formula	case	method	remark	monolayer thickness (from the uncoated surface's top atom to the molecules', not counting H) [Å]
unmodified gold (111)	ordered monolayer of the thiol C11H22S (R-SH → RS* + ½ H2, R = undec-10-enyl), coverage 5.49 molecules nm⁻², 2 per surface cell	rev-vdW-DF2	this kind of calculation missed its lab check; without the metal adatoms that real thiolates bind; without the herringbone reconstruction	14.5
unmodified ruthenium (10-10)	ordered monolayer of the carboxylic acid C5H10O2 (R-COOH → RCOO* + ½ H2, R = butyl), coverage 4.36 molecules nm⁻², 1 per surface cell	rev-vdW-DF2	this kind of calculation missed its lab check	6.6
unmodified rhodium (111)	ordered monolayer of the phosphonic acid C12H27O3P (R-PO(OH)2 → RPO3* + H2, R = dodecyl), coverage 3.22 molecules nm⁻², 1 per surface cell	rev-vdW-DF2	this kind of calculation missed its lab check	11.8
Ge(111), with one H on each top Ge atom	ordered monolayer of the alkene C6H12 (Ge-H* + R-CH=CH2 → Ge-CH2CH2R*, R = butyl), 3.61 molecules per nm², 1 per cell	rev-vdW-DF2	this kind of calculation missed its lab check	6.4
bare NiAl(110) surface	ordered monolayer of the thiol C6H6S (R-SH → RS* + ½ H2, R = phenyl), coverage 3.46 molecules nm⁻², 2 per surface cell	rev-vdW-DF2	this kind of calculation missed its lab check	4.9
unmodified silver (111)	ordered monolayer of the carboxylic acid C12H24O3 (R-COOH → RCOO* + ½ H2, R = 11-hydroxyundecyl), coverage 3.97 molecules nm⁻², 2 per surface cell	rev-vdW-DF2	this kind of calculation missed its lab check	12.4
bare AlN(10-10) surface	ordered monolayer of the phosphonic acid C12H27O3P (R-PO(OH)2 → RPO3H* + H*, R = dodecyl, H* on a surface anion), coverage 2.59 molecules nm⁻², 2 per surface cell	rev-vdW-DF2	this kind of calculation missed its lab check; protons moved, so the layer isn't quite the equation's product	9.8
pristine (110) surface of rutile SnO2	ordered monolayer of the carboxylic acid C7HF5O2 (R-COOH → RCOO* + H*, R = pentafluorophenyl, H* on a surface anion), coverage 3.11 molecules nm⁻², 2 per surface cell	rev-vdW-DF2	this kind of calculation missed its lab check; sensitive to the slab's thickness	6.7
unmodified rhenium (0001)	ordered monolayer of the carboxylic acid C11H5F17O2 (R-COOH → RCOO* + ½ H2, R = 1H,1H,2H,2H-perfluorodecyl), coverage 3.81 molecules nm⁻², 1 per surface cell	rev-vdW-DF2	this kind of calculation missed its lab check	15.3
bare MgO(100) surface	ordered monolayer of the alcohol C8H18O (R-OH → RO* + H*, R = octyl, H* on a surface anion), coverage 3.79 molecules nm⁻², 1 per surface cell	rev-vdW-DF2	this kind of calculation missed its lab check; protons moved, so the layer isn't quite the equation's product	8.6
unmodified nickel (111)	ordered monolayer of C6H6O (R-OH → RO* + ½ H2, R = phenyl), coverage 3.85 molecules nm⁻², 2 per surface cell	rev-vdW-DF2	this kind of calculation missed its lab check; a ring has leant over, and binds through its carbons	3.8
bare CoSi2(111), ending in a Si-Co-Si trilayer	ordered monolayer of the phosphonic acid C18H39O3P (R-PO(OH)2 → RPO3H* + ½ H2, R = octadecyl), coverage 3.28 molecules nm⁻², 2 per surface cell	rev-vdW-DF2	this kind of calculation missed its lab check	16.5
uncovered (10-10) surface of hexagonal wurtzite-type ZnO	ordered monolayer of the carboxylic acid C7HF5O2 (R-COOH → RCOO* + H*, R = pentafluorophenyl, H* on a surface anion), coverage 3.98 molecules nm⁻², 2 per surface cell	rev-vdW-DF2	this kind of calculation missed its lab check	8.0
4H-SiC(0001), with one OH on each top Si atom	ordered monolayer of the aminosilane C10H17NSi (O-H* + R-SiMe2(NMe2) → O-SiMe2R* + HNMe2, R = phenyl), 2.04 molecules per nm², 1 per cell	rev-vdW-DF2	this kind of calculation missed its lab check; on the hexagonally stacked one of this polytype's two terraces; the reference surface relaxed to a lower form	4.0
tetragonal W2N of β-Mo2N type, bare (001) surface	ordered monolayer of the amine C12H27N (R-NH2 → RNH2*, R = dodecyl), coverage 5.46 molecules nm⁻², 1 per surface cell	rev-vdW-DF2	this kind of calculation missed its lab check	16.1
adsorbate-free α-Al2O3(1-102)	ordered monolayer of the carboxylic acid C9H18O2 (R-COOH → RCOO* + H*, R = octyl, H* on a surface anion), coverage 2.74 molecules nm⁻², 2 per surface cell	rev-vdW-DF2	this kind of calculation missed its lab check	6.8
pristine (110) surface of rutile GeO2	ordered monolayer of the amine C8H19N (R-NH2 → RNH2*, R = octyl), coverage 3.74 molecules nm⁻², 2 per surface cell	rev-vdW-DF2	this kind of calculation missed its lab check; sensitive to the slab's thickness	7.7
pristine (110) surface of rutile TiO2	ordered monolayer of the carboxylic acid C7H5F9O2 (R-COOH → RCOO* + H*, R = 1H,1H,2H,2H-perfluorohexyl, H* on a surface anion), coverage 2.09 molecules nm⁻², 2 per surface cell	rev-vdW-DF2	this kind of calculation missed its lab check; sensitive to the slab's thickness	6.0
unmodified iridium (111)	ordered monolayer of the sulfonic acid C4H10O3S (R-SO3H → RSO3* + ½ H2, R = butyl), coverage 4.49 molecules nm⁻², 2 per surface cell	rev-vdW-DF2	this kind of calculation missed its lab check	7.3
unmodified copper (110)	ordered monolayer of the amine C8H19N (R-NH2 → RNH2*, R = octyl), coverage 4.46 molecules nm⁻², 2 per surface cell	rev-vdW-DF2	this kind of calculation missed its lab check	10.0
unmodified tungsten (110)	ordered monolayer of the phosphonic acid C6H7O3P (R-PO(OH)2 → RPO3H* + ½ H2, R = phenyl), coverage 4.04 molecules nm⁻², 2 per surface cell	rev-vdW-DF2	this kind of calculation missed its lab check; a ring has leant over, and binds through its carbons; a proton has passed between the heads, so the equation gives their average form	5.4
bare β-Ga2O3(010)	ordered monolayer of the amine C6H7N (R-NH2 → RNH2*, R = phenyl), 1.46 molecules per nm², 1 per cell	rev-vdW-DF2	this kind of calculation missed its lab check	4.0
bare RuO2(110) surface	ordered monolayer of the carboxylic acid C19H38O2 (R-COOH → RCOO* + H*, R = octadecyl, H* on a surface anion), coverage 2.55 molecules nm⁻², 1 per surface cell	rev-vdW-DF2	this kind of calculation missed its lab check; r2SCAN+rVV10's magnetism here may be an artefact; without spin, though the layer may be magnetic	12.5
bare RuAl(110) surface	ordered monolayer of the amine C4H11N (R-NH2 → RNH2*, R = butyl), coverage 3.99 molecules nm⁻², 1 per surface cell	rev-vdW-DF2	this kind of calculation missed its lab check; r2SCAN+rVV10's magnetism here may be an artefact	5.4